DFT results

At the r2SCAN+rVV10 shifted to the HSE06 gap level, CsPtHCl6 (space group P1) shows a refractive index at long wavelengths of 1.92, an electronic permittivity of 3.70, a refractive index at 589 nm of 2.01, a birefringence at long wavelengths of 0.086, a birefringence at 589 nm of 0.098 and a Abbe number of 12.
According to r2SCAN+rVV10 shifted to the HSE06 gap, the yttrium selenide Y<sub>2</sub>Se<sub>3</sub> (space group C2/c) has a refractive index at long wavelengths of 2.55, an electronic permittivity of 6.51, a refractive index at 589 nm of 2.81, a birefringence at long wavelengths of 0.037, a birefringence at 589 nm of 0.057 and an onset of direct absorption at 1 per μm of 2.49 eV.
At the r2SCAN+rVV10 shifted to the HSE06 gap level, CsRb<sub>3</sub>K<sub>2</sub>Bi<sub>2</sub> intermetallic (space group P3m1) shows a refractive index at long wavelengths of 2.76, an electronic permittivity of 7.64, a refractive index at 589 nm of 2.25, a birefringence at long wavelengths of 0.153, a birefringence at 589 nm of 0.197 and an onset of direct absorption at 1 per μm of 0.69 eV.
At the r2SCAN+rVV10 shifted to the HSE06 gap level, I<sub>5</sub>IrTe<sub>8</sub> (space group P-1) shows a refractive index at long wavelengths of 3.68, an electronic permittivity of 13.6, a refractive index at 589 nm of 4.88, a birefringence at long wavelengths of 0.643, a birefringence at 589 nm of 0.710 and an onset of direct absorption at 1 per μm of 1.42 eV.
According to r2SCAN shifted to the HSE06 gap, the bismuth oxide Bi<sub>25</sub>O<sub>38</sub> (space group P1) has a refractive index at long wavelengths of 2.30, an electronic permittivity of 5.28, a refractive index at 589 nm of 2.42, a birefringence at long wavelengths of 0.020, a birefringence at 589 nm of 0.027 and an onset of direct absorption at 1 per μm of 2.45 eV.
At the r2SCAN+rVV10 shifted to the HSE06 gap level, AsS<sub>2</sub> (space group C2) shows a refractive index at long wavelengths of 2.72, an electronic permittivity of 7.39, a refractive index at 589 nm of 2.96, a birefringence at long wavelengths of 0.428, a birefringence at 589 nm of 0.558 and an onset of direct absorption at 1 per μm of 2.83 eV.
At the r2SCAN+rVV10 shifted to the HSE06 gap level, the potassium silver antimonide K<sub>2</sub>AgSb (space group Cmcm) shows a refractive index at long wavelengths of 2.65, an electronic permittivity of 7.04, a refractive index at 589 nm of 3.45, a birefringence at long wavelengths of 0.500, a birefringence at 589 nm of 0.898 and an onset of direct absorption at 1 per μm of 2.16 eV.
At the r2SCAN shifted to the HSE06 gap level, H<sub>2</sub>NpO<sub>6</sub>Sc (space group P-1) shows a refractive index at long wavelengths of 2.04, an electronic permittivity of 4.16, a refractive index at 589 nm of 2.11, a birefringence at long wavelengths of 0.315, a birefringence at 589 nm of 0.345 and a Abbe number of 20.
At the r2SCAN+rVV10 shifted to the HSE06 gap level, Rb3Ce3HfS8 (space group R-3m) shows a refractive index at long wavelengths of 2.03, an electronic permittivity of 4.10, a refractive index at 589 nm of 2.09, a birefringence at long wavelengths of 0.133, a birefringence at 589 nm of 0.161 and an onset of direct absorption at 1 per μm of 2.77 eV.
According to r2SCAN+rVV10 shifted to the HSE06 gap, H<sub>6</sub>O<sub>6</sub>PtRb<sub>2</sub> (space group P-3) has a refractive index at long wavelengths of 1.74, an electronic permittivity of 3.04, a refractive index at 589 nm of 1.77, a birefringence at long wavelengths of 0.050, a birefringence at 589 nm of 0.054 and a Abbe number of 40.
According to r2SCAN shifted to the HSE06 gap, Al<sub>2</sub>FK<sub>4</sub>Nb<sub>11</sub>O<sub>20</sub> (space group I4/mmm) has a refractive index at long wavelengths of 2.99, an electronic permittivity of 8.96, a refractive index at 589 nm of 2.82, a birefringence at long wavelengths of 0.036, a birefringence at 589 nm of 1.525 and an onset of direct absorption at 1 per μm of 1.20 eV.
According to r2SCAN shifted to the HSE06 gap, BiCaO<sub>6</sub>SrY (space group P-1) has a refractive index at long wavelengths of 1.98, an electronic permittivity of 3.92, a refractive index at 589 nm of 2.03, a birefringence at long wavelengths of 0.023, a birefringence at 589 nm of 0.024 and a Abbe number of 25.
At the r2SCAN shifted to the HSE06 gap level, CdNdOP (space group R-3m) shows a refractive index at long wavelengths of 2.79, an electronic permittivity of 7.78, a refractive index at 589 nm of 3.08, a birefringence at long wavelengths of 0.093, a birefringence at 589 nm of 0.114 and an onset of direct absorption at 1 per μm of 2.72 eV.
According to r2SCAN+rVV10 shifted to the HSE06 gap, C22H30CuN4O14S2 (space group P-1) has a refractive index at long wavelengths of 1.67, an electronic permittivity of 2.78, a refractive index at 589 nm of 1.69, a birefringence at long wavelengths of 0.164, a birefringence at 589 nm of 0.174 and a Abbe number of 41.
According to r2SCAN+rVV10 shifted to the HSE06 gap, the calcium lead magnesium chloride CaPbMgCl<sub>6</sub> (space group P-31c) has a refractive index at long wavelengths of 1.83, an electronic permittivity of 3.35, a refractive index at 589 nm of 1.87, a birefringence at long wavelengths of 0.019, a birefringence at 589 nm of 0.020 and a Abbe number of 29.
According to r2SCAN+U shifted to the HSE06 gap, YCrO3 (space group C2/c) has a refractive index at long wavelengths of 2.10, an electronic permittivity of 4.43, a refractive index at 589 nm of 2.15, a birefringence at long wavelengths of 0.043, a birefringence at 589 nm of 0.043 and a Abbe number of 36.